Calculated properties

Task: estimate the DFT-r2SCAN result for cubic GaNY$_{3}$ in Pm-3m, No. 221.
Answer: mass density 5.48 g/cm³, decomposition energy (negative if stable) -15 meV atom⁻¹, cohesive energy per atom 5.12 eV per atom and electronic DOS g(E$_{F}$) 0.37 per eV per atom

Task: estimate the DFT-r2SCAN result for orthorhombic AsGaSc$_{2}$ in Cmcm, No. 63.
Answer: mass density 4.78 g/cm³, decomposition energy (negative if stable) 8 meV atom⁻¹, cohesive energy per atom 4.57 eV per atom and electronic DOS g(E$_{F}$) 0.43 per eV per atom

Task: estimate the r2SCAN+rVV10 result for Tl2SnF6 in P-3m1.
Answer: mass density 7.27 g/cm³, decomposition energy (negative if stable) -67 meV atom⁻¹ and cohesive energy per atom 3.99 eV per atom

In the lab, CaMg(CO3)2 (R-3) shows a density of 2.87 g/cm³ (dolomite, from specific gravity).
Q: What does DFT-r2SCAN give for dolomite calcium magnesium dicarbonate in R-3, No. 148?
A: The mass density is 2.88 g/cm³, the decomposition energy (negative if stable) is -6 meV atom⁻¹ and the cohesive energy per atom is 5.93 eV per atom.